Relaxed structures from a DFT study of these cases:
- tricarbonyl(trimethylenemethane)ruthenium adsorbed on a full inhibitor layer of butyl(dimethylamino)dimethylsilane (bound by SiMe2(nBu)(NMe2) → SiC8H20N* + ½ H2; 1.9 per nm²) on bare Ru(0001)
- the reaction Ru(tmm)(CO)3 → Ru(tmm)(CO)2* + CO* (Ru(tmm)(CO)3 = tricarbonyl(trimethylenemethane)ruthenium) at a full inhibitor layer of butyl(dimethylamino)dimethylsilane (bound by SiMe2(nBu)(NMe2) → SiC8H20N* + ½ H2; 1.9 per nm²) on bare Ru(0001)
- the reaction Ru(tmm)(CO)3 → C7H5O3Ru* + H* (by C-H scission; Ru(tmm)(CO)3 = tricarbonyl(trimethylenemethane)ruthenium) at a full inhibitor layer of butyl(dimethylamino)dimethylsilane (bound by SiMe2(nBu)(NMe2) → SiC8H20N* + ½ H2; 1.9 per nm²) on bare Ru(0001)
- the reaction Ru(tmm)(CO)3 → Ru(tmm)(CO)3* (between the inhibitors; Ru(tmm)(CO)3 = tricarbonyl(trimethylenemethane)ruthenium) at a full inhibitor layer of butyl(dimethylamino)dimethylsilane (bound by SiMe2(nBu)(NMe2) → SiC8H20N* + ½ H2; 1.9 per nm²) on bare Ru(0001)
- tricarbonyl(trimethylenemethane)ruthenium adsorbed on a full inhibitor layer of butyl(dimethylamino)dimethylsilane (bound by SiMe2(nBu)(NMe2) → SiC8H20N* + ½ H2; 1.9 per nm²), less one molecule per cell, on bare Ru(0001)
- the reaction Ru(tmm)(CO)3 → Ru(tmm)(CO)2* + CO* (Ru(tmm)(CO)3 = tricarbonyl(trimethylenemethane)ruthenium) at a full inhibitor layer of butyl(dimethylamino)dimethylsilane (bound by SiMe2(nBu)(NMe2) → SiC8H20N* + ½ H2; 1.9 per nm²), less one molecule per cell, on bare Ru(0001)

They can include metastable forms and reference structures, such as a clean host or a free molecule. Learned potentials proposed many of the starting structures, and made any amorphous part.

A slab (C31H66N3O3Ru101Si3), relaxed in r2SCAN+rVV10 with the first 50 atoms held:
207
Lattice="13.485 0 0 -6.7425 11.6784 0 0 0 30" pbc="T T F"
Ru 0 1.557 6
Ru 2.697 1.557 6
Ru 5.394 1.557 6
Ru 8.091 1.557 6
Ru 10.788 1.557 6
Ru -1.349 3.893 6
Ru 1.348 3.893 6
Ru 4.045 3.893 6
Ru 6.742 3.893 6
Ru 9.439 3.893 6
Ru -2.697 6.229 6
Ru 0 6.229 6
Ru 2.697 6.229 6
Ru 5.394 6.229 6
Ru 8.091 6.229 6
Ru -4.046 8.564 6
Ru -1.349 8.564 6
Ru 1.348 8.564 6
Ru 4.045 8.564 6
Ru 6.742 8.564 6
Ru -5.394 10.9 6
Ru -2.697 10.9 6
Ru 0 10.9 6
Ru 2.697 10.9 6
Ru 5.394 10.9 6
Ru 1.348 0.779 8.126
Ru 4.045 0.779 8.126
Ru 6.742 0.779 8.126
Ru 9.439 0.779 8.126
Ru 12.136 0.779 8.126
Ru 0 3.114 8.126
Ru 2.697 3.114 8.126
Ru 5.394 3.114 8.126
Ru 8.091 3.114 8.126
Ru 10.788 3.114 8.126
Ru -1.349 5.45 8.126
Ru 1.348 5.45 8.126
Ru 4.045 5.45 8.126
Ru 6.742 5.45 8.126
Ru 9.439 5.45 8.126
Ru -2.697 7.786 8.126
Ru 0 7.786 8.126
Ru 2.697 7.786 8.126
Ru 5.394 7.786 8.126
Ru 8.091 7.786 8.126
Ru -4.046 10.121 8.126
Ru -1.349 10.121 8.126
Ru 1.348 10.121 8.126
Ru 4.045 10.121 8.126
Ru 6.742 10.121 8.126
Ru 10.802 1.536 10.231
Ru 2.692 1.554 10.249
Ru 5.395 1.565 10.241
Ru -1.345 3.882 10.244
Ru 6.749 3.9 10.239
Ru -2.701 6.211 10.246
Ru -4.058 8.549 10.24
Ru 6.744 8.572 10.23
Ru -5.391 10.914 10.227
Ru 0.001 10.899 10.225
Ru 2.694 10.9 10.237
Ru 5.39 10.905 10.238
Ru -0.013 1.547 10.258
Ru 8.094 1.565 10.261
Ru 1.339 3.899 10.256
Ru 4.053 3.907 10.255
Ru 9.44 3.887 10.261
Ru -0.007 6.241 10.29
Ru 2.692 6.217 10.265
Ru 5.375 6.229 10.278
Ru 8.091 6.237 10.252
Ru -1.333 8.561 10.25
Ru 1.34 8.553 10.257
Ru 4.037 8.553 10.253
Ru -2.684 10.908 10.255
Ru 6.774 0.746 12.281
Ru 9.39 0.747 12.294
Ru 1.343 0.786 12.281
Ru 4.056 0.821 12.324
Ru 0.036 3.094 12.295
Ru 2.649 3.127 12.269
Ru 5.368 3.066 12.307
Ru 8.066 3.088 12.32
Ru -1.334 5.424 12.323
Ru 1.326 5.437 12.298
Ru 6.738 5.445 12.282
Ru -2.706 7.804 12.281
Ru 2.692 7.779 12.291
Ru 5.404 7.824 12.308
Ru 8.051 7.799 12.307
Ru -4.007 10.123 12.279
Ru -1.384 10.096 12.321
Ru 1.367 10.144 12.272
Ru 3.994 10.105 12.265
Ru 6.758 10.103 12.288
Ru 10.812 3.161 12.365
Ru 4.033 5.436 12.422
Ru 9.438 5.414 12.38
Ru 0.027 7.819 12.412
Ru 12.19 0.676 12.458
H 10.758 1.616 13.267
C 10.658 4.461 13.908
C -2.518 9.288 13.985
H -2.783 8.164 14.139
C 6.746 9.001 14.098
C 4.731 2.279 14.207
H 4.021 1.396 14.293
H 6.44 4.836 14.346
H -1.953 5.045 14.313
H -3.437 9.811 14.348
H 5.828 8.429 14.385
H 7.628 8.392 14.429
H 2.15 8.058 14.607
H 2.006 0.245 14.716
H 5.669 1.926 14.659
H 8.874 2.523 14.667
H 1.708 3.986 14.709
C 9.441 4.643 14.695
H 6.054 6.549 14.714
H 3.944 10.345 14.717
N 12.248 0.107 14.773
N 4.406 5.236 14.757
N 0.056 8.177 14.811
H 1.533 9.701 14.78
H 10.14 0.34 14.914
C 8.599 3.508 15.047
C 5.831 5.516 14.971
H 0.523 6.124 14.99
H 0.208 11.397 15.014
H -0.031 1.812 15.075
C 1.405 8.67 15.126
H 3.936 7.232 15.195
Si 6.722 10.506 15.242
C 4.175 11.306 15.206
H 5.279 0.019 15.339
H 11.729 2.081 15.313
H 7.549 3.651 15.251
Si -1.217 9.37 15.334
H 1.902 2.4 15.356
Si 4.01 3.56 15.359
H 2.595 6.097 15.403
H -1.146 6.528 15.373
H -3.589 6.629 15.448
C 12.543 1.374 15.482
C 3.663 6.233 15.544
C -0.116 6.868 15.474
C 2.15 3.447 15.563
C 9.21 5.795 15.553
C -5.127 11.345 15.56
H 8.182 6.104 15.698
C -0.608 11.108 15.69
H -4.379 10.595 15.825
H 6.133 5.352 16.016
H 1.611 8.627 16.206
H 4.133 11.167 16.292
H 1.509 0.324 16.426
H 0.129 6.926 16.543
H 12.654 1.218 16.563
H 0.365 3.977 16.636
H 3.903 6.16 16.615
Ru 9.786 4.13 16.842
H -2.538 7.824 16.835
H 7.919 8.431 16.822
H 5.394 9.116 16.824
H 5.961 3.295 16.9
C 1.436 3.873 16.859
C -2.005 8.77 16.93
C 6.236 9.812 16.936
C 4.875 3.339 17.008
H 1.805 11.105 17.134
C -0.302 11.526 17.134
H 6.575 0.936 17.153
H 1.765 4.866 17.186
H -2.737 9.52 17.247
H 4.564 2.376 17.422
C 10.29 2.416 17.525
C 7.43 9.079 17.565
H 5.893 10.598 17.621
H 1.358 1.885 17.668
H -1.286 8.66 17.747
H 4.645 4.106 17.753
C -2.34 5.076 17.79
H 0.824 9.806 17.791
C 0.932 10.897 17.764
H -1.169 11.323 17.773
H -5.296 9.814 17.856
O 10.521 1.406 18.03
C 1.579 2.897 18.024
C 8.345 4.4 18.007
H 2.613 2.877 18.375
O -1.583 5.69 18.403
H 6.424 7.413 18.484
H 8.926 7.078 18.718
O 7.522 4.576 18.794
C 7.092 8.229 18.784
H -0.398 3.165 18.869
H 8.025 0.822 19.178
C 0.647 3.232 19.18
C 1.175 11.413 19.175
C 8.347 7.665 19.436
H 0.814 4.25 19.541
H 6.532 8.836 19.505
H 2.083 10.991 19.61
H -4.492 8.469 19.796
H 0.337 11.16 19.83
H 0.791 2.55 20.019
H 8.112 7.015 20.279

A slab (C31H66N3O3Ru101Si3), relaxed in r2SCAN+rVV10 with the first 50 atoms held:
207
Lattice="13.485 0 0 -6.7425 11.6784 0 0 0 30" pbc="T T F"
Ru 0 1.557 6
Ru 2.697 1.557 6
Ru 5.394 1.557 6
Ru 8.091 1.557 6
Ru 10.788 1.557 6
Ru -1.349 3.893 6
Ru 1.348 3.893 6
Ru 4.045 3.893 6
Ru 6.742 3.893 6
Ru 9.439 3.893 6
Ru -2.697 6.229 6
Ru 0 6.229 6
Ru 2.697 6.229 6
Ru 5.394 6.229 6
Ru 8.091 6.229 6
Ru -4.046 8.564 6
Ru -1.349 8.564 6
Ru 1.348 8.564 6
Ru 4.045 8.564 6
Ru 6.742 8.564 6
Ru -5.394 10.9 6
Ru -2.697 10.9 6
Ru 0 10.9 6
Ru 2.697 10.9 6
Ru 5.394 10.9 6
Ru 1.348 0.779 8.126
Ru 4.045 0.779 8.126
Ru 6.742 0.779 8.126
Ru 9.439 0.779 8.126
Ru 12.136 0.779 8.126
Ru 0 3.114 8.126
Ru 2.697 3.114 8.126
Ru 5.394 3.114 8.126
Ru 8.091 3.114 8.126
Ru 10.788 3.114 8.126
Ru -1.349 5.45 8.126
Ru 1.348 5.45 8.126
Ru 4.045 5.45 8.126
Ru 6.742 5.45 8.126
Ru 9.439 5.45 8.126
Ru -2.697 7.786 8.126
Ru 0 7.786 8.126
Ru 2.697 7.786 8.126
Ru 5.394 7.786 8.126
Ru 8.091 7.786 8.126
Ru -4.046 10.121 8.126
Ru -1.349 10.121 8.126
Ru 1.348 10.121 8.126
Ru 4.045 10.121 8.126
Ru 6.742 10.121 8.126
Ru 5.397 1.549 10.233
Ru 10.805 1.542 10.226
Ru 1.342 3.899 10.241
Ru 4.041 3.909 10.248
Ru 6.757 3.9 10.248
Ru -2.698 6.212 10.25
Ru -4.059 8.548 10.234
Ru -1.33 8.561 10.249
Ru 4.038 8.551 10.25
Ru 6.747 8.573 10.231
Ru -5.393 10.915 10.223
Ru -2.682 10.902 10.243
Ru 0.002 10.901 10.227
Ru 2.692 10.895 10.242
Ru 5.392 10.903 10.232
Ru -0.011 1.553 10.256
Ru 2.691 1.567 10.256
Ru 8.094 1.562 10.272
Ru -1.343 3.882 10.257
Ru 9.448 3.885 10.267
Ru -0.002 6.242 10.301
Ru 2.693 6.213 10.27
Ru 5.378 6.221 10.284
Ru 8.09 6.234 10.257
Ru 1.344 8.549 10.26
Ru 1.331 0.773 12.283
Ru 4.028 0.804 12.305
Ru 6.76 0.758 12.304
Ru 9.441 0.788 12.284
Ru 0.047 3.089 12.299
Ru 2.745 3.094 12.339
Ru 5.412 3.078 12.278
Ru 8.083 3.102 12.328
Ru 10.835 3.129 12.347
Ru -1.325 5.428 12.339
Ru 1.334 5.428 12.306
Ru 6.75 5.451 12.281
Ru -2.705 7.809 12.28
Ru 2.696 7.781 12.296
Ru 5.413 7.818 12.313
Ru 8.046 7.791 12.307
Ru -4.012 10.124 12.272
Ru -1.399 10.101 12.32
Ru 1.361 10.119 12.29
Ru 4 10.095 12.262
Ru 6.756 10.108 12.288
Ru 12.145 0.704 12.398
Ru 9.435 5.42 12.381
Ru 4.026 5.463 12.423
Ru 0.027 7.819 12.401
H 8.089 0.011 13.364
C 10.695 4.429 13.889
C 4.032 2.475 13.998
C -2.604 9.351 13.958
H 5.178 2.668 14.119
H -2.83 8.222 14.131
C 6.711 9.05 14.116
H -1.921 5.041 14.288
H -3.563 9.851 14.281
H 3.952 1.429 14.396
H 5.817 8.446 14.41
H 7.61 8.49 14.471
C 9.459 4.629 14.645
H 6.201 4.676 14.61
N 12.113 0.181 14.674
H 1.807 0.485 14.72
H 8.953 2.496 14.726
H 3.808 10.41 14.656
H 10.012 0.422 14.757
N 4.187 5.283 14.788
H 5.957 6.417 14.793
H 2.029 8.307 14.825
H -0.22 1.923 14.936
H 1.196 4.328 14.919
C 8.641 3.491 15.04
N -0.073 8.355 14.966
H 1.357 9.914 14.997
C 5.611 5.437 15.13
H 0.39 6.303 15.118
H 3.846 7.331 15.093
C 4.035 11.394 15.099
H 0.008 11.539 15.115
H 11.54 2.14 15.193
H 7.581 3.616 15.209
Si 6.607 10.61 15.194
Si 3.519 3.678 15.332
H 2.415 6.311 15.279
H -3.677 6.675 15.311
C 1.251 8.879 15.33
C 12.377 1.462 15.364
C 9.152 5.819 15.433
Si -1.398 9.505 15.38
H 8.105 6.087 15.52
C 3.48 6.374 15.477
H -1.286 6.695 15.459
C -5.282 11.523 15.54
H 1.356 2.735 15.553
C -0.26 7.039 15.596
H 5.146 0.233 15.657
C 1.695 3.763 15.718
H -4.484 10.811 15.762
C -0.766 11.212 15.818
H 5.789 5.358 16.211
H 3.969 11.309 16.191
H 1.324 0.465 16.432
H 12.508 1.315 16.441
H 1.422 8.832 16.417
H 3.656 6.342 16.563
H 5.512 3.168 16.747
H -0.046 7.072 16.673
Ru 9.767 4.257 16.824
H -2.87 7.996 16.773
H 7.767 8.564 16.801
H 5.231 9.25 16.753
C 4.432 3.202 16.899
C -2.286 8.905 16.925
C 6.076 9.939 16.884
H 8.319 0.688 16.982
H 0.251 4.671 17.044
H 6.928 1.737 17.099
C 1.247 4.221 17.117
H 4.121 2.198 17.201
H -2.983 9.686 17.247
C -0.279 11.322 17.272
C 7.378 0.836 17.526
H 1.899 5.011 17.507
C 7.249 9.195 17.538
C 10.434 2.634 17.59
H 0.254 10.413 17.578
H 5.725 10.731 17.557
H 4.239 3.874 17.741
H 0.405 2.376 17.811
H -1.608 8.72 17.762
C 8.214 4.456 17.853
C -2.503 5.305 17.85
H -5.491 9.924 17.876
H -1.146 11.384 17.939
C 1.171 3.089 18.138
O 10.782 1.694 18.159
H 2.115 2.536 18.157
H 6.198 7.513 18.365
O 7.278 4.576 18.514
O -1.836 5.949 18.534
H 8.69 7.153 18.683
C 6.86 8.312 18.719
C 7.644 1.04 19.01
H 8.297 1.892 19.196
H 8.119 0.158 19.448
C 8.082 7.712 19.4
H 6.277 8.9 19.436
H 6.708 1.216 19.546
C 0.839 3.586 19.538
H -0.102 4.14 19.543
H -4.77 8.495 19.824
H 1.618 4.257 19.908
H 0.746 2.76 20.245
H 7.805 7.028 20.203

A slab (C24H60N3Ru100Si3), relaxed in r2SCAN+rVV10 with the first 50 atoms held:
190
Lattice="13.485 0 0 -6.7425 11.6784 0 0 0 27.5" pbc="T T F"
Ru 0 1.557 6
Ru 2.697 1.557 6
Ru 5.394 1.557 6
Ru 8.091 1.557 6
Ru 10.788 1.557 6
Ru -1.349 3.893 6
Ru 1.348 3.893 6
Ru 4.045 3.893 6
Ru 6.742 3.893 6
Ru 9.439 3.893 6
Ru -2.697 6.229 6
Ru 0 6.229 6
Ru 2.697 6.229 6
Ru 5.394 6.229 6
Ru 8.091 6.229 6
Ru -4.046 8.564 6
Ru -1.349 8.564 6
Ru 1.348 8.564 6
Ru 4.045 8.564 6
Ru 6.742 8.564 6
Ru -5.394 10.9 6
Ru -2.697 10.9 6
Ru 0 10.9 6
Ru 2.697 10.9 6
Ru 5.394 10.9 6
Ru 1.348 0.779 8.126
Ru 4.045 0.779 8.126
Ru 6.742 0.779 8.126
Ru 9.439 0.779 8.126
Ru 12.136 0.779 8.126
Ru 0 3.114 8.126
Ru 2.697 3.114 8.126
Ru 5.394 3.114 8.126
Ru 8.091 3.114 8.126
Ru 10.788 3.114 8.126
Ru -1.349 5.45 8.126
Ru 1.348 5.45 8.126
Ru 4.045 5.45 8.126
Ru 6.742 5.45 8.126
Ru 9.439 5.45 8.126
Ru -2.697 7.786 8.126
Ru 0 7.786 8.126
Ru 2.697 7.786 8.126
Ru 5.394 7.786 8.126
Ru 8.091 7.786 8.126
Ru -4.046 10.121 8.126
Ru -1.349 10.121 8.126
Ru 1.348 10.121 8.126
Ru 4.045 10.121 8.126
Ru 6.742 10.121 8.126
Ru 5.403 1.545 10.238
Ru 1.342 3.896 10.243
Ru 4.041 3.91 10.249
Ru 6.753 3.9 10.243
Ru -2.691 6.215 10.245
Ru -4.057 8.554 10.24
Ru -1.336 8.558 10.248
Ru 6.743 8.574 10.239
Ru -5.395 10.915 10.229
Ru -2.687 10.9 10.245
Ru 0 10.896 10.225
Ru 2.693 10.901 10.235
Ru 5.392 10.909 10.238
Ru -0.007 1.555 10.262
Ru 2.686 1.567 10.259
Ru 8.092 1.56 10.257
Ru 10.803 1.556 10.259
Ru -1.346 3.892 10.261
Ru 9.443 3.887 10.266
Ru 0 6.24 10.28
Ru 2.7 6.215 10.267
Ru 5.381 6.223 10.283
Ru 8.094 6.226 10.267
Ru 1.345 8.549 10.258
Ru 4.038 8.552 10.251
Ru 6.787 0.75 12.292
Ru 1.327 0.77 12.293
Ru 4.02 0.801 12.302
Ru 9.406 0.796 12.282
Ru 0.004 3.121 12.303
Ru 2.744 3.093 12.336
Ru 5.415 3.071 12.281
Ru 8.106 3.111 12.305
Ru 10.792 3.133 12.31
Ru -1.342 5.416 12.311
Ru 1.333 5.429 12.304
Ru 6.785 5.44 12.3
Ru 9.453 5.418 12.313
Ru -2.717 7.778 12.3
Ru 2.697 7.773 12.294
Ru 5.413 7.809 12.316
Ru 8.056 7.764 12.302
Ru -4.018 10.126 12.283
Ru -1.399 10.096 12.31
Ru 1.359 10.132 12.265
Ru 3.991 10.099 12.259
Ru 6.746 10.098 12.299
Ru 12.138 0.723 12.412
Ru 4.041 5.455 12.434
Ru 0.026 7.818 12.406
C 4.035 2.448 14.005
C -2.609 9.333 13.979
H 5.181 2.622 14.123
H -2.859 8.217 14.176
C 6.608 9.189 14.206
H -3.532 9.869 14.333
H 3.929 1.395 14.381
H 5.732 8.542 14.45
H 9.857 0.339 14.571
H 7.509 8.643 14.556
H 3.789 10.365 14.565
H 0.063 11.474 14.629
N 11.969 0.255 14.719
H 1.668 0.563 14.774
H 1.259 4.373 14.809
H 6.258 4.424 14.788
N 4.274 5.212 14.843
H 6.145 6.189 14.753
H 2.065 8.121 14.757
N -0.037 8.277 14.808
H 1.465 9.765 14.871
H 0.413 6.238 15.043
C 3.896 11.374 15.003
H 11.234 2.186 15.121
H -0.497 2.043 15.205
C 5.71 5.281 15.189
H -1.296 6.613 15.179
H 4.005 7.273 15.166
C 1.296 8.742 15.22
Si 3.52 3.639 15.34
Si -1.28 9.516 15.272
Si 6.469 10.718 15.284
H 5.315 0.236 15.403
C 12.055 1.539 15.447
H 1.308 2.768 15.406
H 2.547 6.292 15.359
C -0.295 6.968 15.437
C 3.617 6.322 15.544
C -0.566 11.239 15.503
C 1.676 3.775 15.632
C -5.412 11.618 15.612
H 8.351 1.183 15.79
H -4.623 10.889 15.814
H 3.711 11.296 16.085
H 5.855 5.322 16.278
H 1.416 8.707 16.315
H 6.953 2.02 16.374
H 1.23 0.572 16.5
H 11.978 1.388 16.534
H -0.192 7.02 16.53
C 7.672 1.241 16.647
H 3.801 6.276 16.63
H 0.111 4.627 16.836
H 4.958 9.51 16.834
C 0.195 11.589 16.786
H 5.404 3.116 16.914
H -2.547 8.096 16.917
H 7.263 8.41 16.886
C -1.992 9.035 16.946
C 4.316 3.143 16.971
C 1.123 4.236 16.988
C 5.885 10.081 16.972
H 0.927 10.811 17.035
H 3.979 2.14 17.248
H -2.686 9.821 17.263
H 1.706 5.076 17.387
C 6.93 9.161 17.615
H -0.495 11.633 17.637
H 0.377 2.349 17.678
H -1.225 8.955 17.721
H 5.64 10.9 17.66
H 8.973 2.587 17.751
H 4.041 3.819 17.787
C 8.437 1.646 17.897
H 7.824 9.739 17.88
C 1.032 3.144 18.05
H 9.172 0.883 18.171
H 2.01 2.685 18.212
H 5.533 7.855 18.584
H 7.793 6.758 18.732
H 7.764 1.772 18.75
C 6.424 8.433 18.855
H -0.504 4.116 19.233
C 0.488 3.676 19.369
C 7.475 7.51 19.458
H 6.096 9.167 19.599
H 1.14 4.453 19.775
H 8.363 8.071 19.758
H 0.403 2.887 20.119
H 7.098 6.986 20.338

A slab (C31H66N3O3Ru101Si3), relaxed in r2SCAN+rVV10 with the first 50 atoms held:
207
Lattice="13.485 0 0 -6.7425 11.6784 0 0 0 30" pbc="T T F"
Ru 0 1.557 6
Ru 2.697 1.557 6
Ru 5.394 1.557 6
Ru 8.091 1.557 6
Ru 10.788 1.557 6
Ru -1.349 3.893 6
Ru 1.348 3.893 6
Ru 4.045 3.893 6
Ru 6.742 3.893 6
Ru 9.439 3.893 6
Ru -2.697 6.229 6
Ru 0 6.229 6
Ru 2.697 6.229 6
Ru 5.394 6.229 6
Ru 8.091 6.229 6
Ru -4.046 8.564 6
Ru -1.349 8.564 6
Ru 1.348 8.564 6
Ru 4.045 8.564 6
Ru 6.742 8.564 6
Ru -5.394 10.9 6
Ru -2.697 10.9 6
Ru 0 10.9 6
Ru 2.697 10.9 6
Ru 5.394 10.9 6
Ru 1.348 0.779 8.126
Ru 4.045 0.779 8.126
Ru 6.742 0.779 8.126
Ru 9.439 0.779 8.126
Ru 12.136 0.779 8.126
Ru 0 3.114 8.126
Ru 2.697 3.114 8.126
Ru 5.394 3.114 8.126
Ru 8.091 3.114 8.126
Ru 10.788 3.114 8.126
Ru -1.349 5.45 8.126
Ru 1.348 5.45 8.126
Ru 4.045 5.45 8.126
Ru 6.742 5.45 8.126
Ru 9.439 5.45 8.126
Ru -2.697 7.786 8.126
Ru 0 7.786 8.126
Ru 2.697 7.786 8.126
Ru 5.394 7.786 8.126
Ru 8.091 7.786 8.126
Ru -4.046 10.121 8.126
Ru -1.349 10.121 8.126
Ru 1.348 10.121 8.126
Ru 4.045 10.121 8.126
Ru 6.742 10.121 8.126
Ru -1.347 3.884 10.226
Ru 9.453 3.892 10.245
Ru -2.706 6.23 10.204
Ru 0.016 6.229 10.234
Ru 8.083 6.234 10.248
Ru -1.351 8.539 10.248
Ru -4.053 8.552 10.199
Ru 1.351 8.56 10.25
Ru 4.032 8.563 10.241
Ru 6.754 8.579 10.238
Ru -5.395 10.914 10.231
Ru -2.703 10.897 10.241
Ru -0.001 1.547 10.267
Ru 2.697 1.565 10.271
Ru 5.405 1.56 10.259
Ru 8.09 1.551 10.25
Ru 10.79 1.559 10.259
Ru 1.349 3.9 10.269
Ru 4.042 3.895 10.27
Ru 6.731 3.882 10.26
Ru 2.703 6.216 10.281
Ru 5.376 6.226 10.255
Ru 0.012 10.912 10.257
Ru 2.694 10.907 10.258
Ru 5.398 10.916 10.251
Ru 9.406 0.748 12.291
Ru 1.354 0.779 12.293
Ru 4.043 0.754 12.3
Ru 0.004 3.09 12.282
Ru 2.661 3.103 12.311
Ru 8.038 3.068 12.322
Ru -1.339 5.428 12.344
Ru 6.706 5.45 12.28
Ru 1.341 5.465 12.333
Ru -2.697 7.786 12.348
Ru -0.007 7.8 12.283
Ru 2.695 7.796 12.283
Ru 5.414 7.804 12.255
Ru -4.06 10.103 12.297
Ru -1.32 10.12 12.275
Ru 1.37 10.093 12.301
Ru 4.061 10.113 12.305
Ru 6.679 10.136 12.333
Ru 6.706 0.696 12.388
Ru 12.127 0.828 12.403
Ru 5.371 3.117 12.356
Ru 10.797 3.101 12.36
Ru 4.072 5.468 12.404
Ru 9.452 5.458 12.386
Ru 8.103 7.824 12.384
H 8.081 6.278 13.291
C 9.462 3.938 13.677
C -4.029 8.494 13.803
H -3.949 9.666 14.05
C -0.577 5.954 14.092
C 5.528 9.779 14.136
H -1.359 10.396 14.14
C -1.154 11.538 14.067
H 4.543 0.293 14.224
H 4.399 9.984 14.23
C 5.378 3.024 14.492
O 0.577 5.928 14.503
H 6.002 7.032 14.506
O 8.782 3.555 14.629
H 1.986 3.779 14.577
Ru -2.499 6.142 14.611
H 5.623 8.787 14.591
H 1.58 10.372 14.562
H 1.742 0.127 14.713
N 12.07 0.901 14.7
H 6.453 5.327 14.663
N 4.364 5.69 14.731
H 10.178 1.836 14.773
H 5.183 1.998 14.789
H -1.25 3.001 14.815
H 6.412 3.225 14.788
H 3.587 7.653 14.76
H 10.118 0.065 14.856
H 0.298 2.129 14.894
C 5.749 6.097 15.01
H 1.396 8.659 15.027
C -3.671 7.878 15.1
C 10.669 0.953 15.177
C -0.745 2.112 15.211
H 2.434 6.39 15.224
H 8.162 6.484 15.246
C 3.467 6.705 15.305
H -1.647 8.719 15.268
Si 6.132 11.083 15.324
C 1.449 9.685 15.419
H 2.469 2.386 15.517
C 2.459 3.484 15.533
Si 4.236 4.049 15.482
H 8.034 1.536 15.578
C -5.528 11.359 15.564
C 9.091 6.812 15.681
C -2.355 8.015 15.686
H -5.049 10.394 15.76
Si -0.519 11.547 15.895
H 2.376 9.767 16.018
C -2.296 5.08 16.118
H 5.915 6.241 16.084
N 0.271 10.029 16.167
H 10.629 1.021 16.269
H -0.796 2.161 16.308
H 1.375 0.31 16.445
C 7.358 1.265 16.394
H 0.566 4.123 16.386
H 3.708 6.895 16.361
H 6.759 2.163 16.571
H 6.941 8.457 16.578
H 4.081 0.78 16.713
C 1.6 3.983 16.713
H 9.238 6.595 16.731
H -2.273 7.86 16.757
H -2.672 10.699 16.83
H 1.926 4.977 17.04
C -2.051 11.588 16.972
O -2.174 4.447 17.08
H 0.134 8.166 17.127
H 4.457 10.455 17.07
C 5.486 10.833 17.09
C 4.855 4.174 17.262
H 5.915 4.428 17.31
H 9.456 2.633 17.362
H 5.412 8.128 17.372
C 0.155 9.237 17.373
H 8.873 0.142 17.465
H 12.165 0.158 17.533
C 6.427 8.504 17.547
H 1.21 2.07 17.603
C 8.156 0.949 17.663
H 4.748 3.191 17.731
C 1.605 3.044 17.915
H 4.3 4.887 17.879
H -0.76 9.476 17.912
C 6.335 9.95 18.011
H -1.804 11.669 18.034
H 1.006 9.405 18.052
H 7.346 10.364 18.104
C 8.899 2.176 18.185
H 2.631 2.859 18.246
H 7.195 6.572 18.201
H 7.497 0.565 18.454
H 8.163 2.927 18.494
C 7.145 7.607 18.546
H 8.17 7.951 18.71
H -0.26 3.749 18.762
H 10.594 1.13 19.041
H 5.91 9.969 19.021
C 0.774 3.582 19.071
C 9.84 1.865 19.34
H 1.17 4.538 19.423
H 6.634 7.612 19.511
H 10.366 2.759 19.679
H 0.768 2.893 19.918
H 9.298 1.446 20.193
